Calculated properties

* Nb₃MoWAl intermetallic (space group Cm, monoclinic): r2SCAN-L (remark: doubtful: it includes the strain energy of another functional's geometry) E_mix (ref. Mo₄WAl and Nb₄WAl, both C2/m) 1.325 meV/atom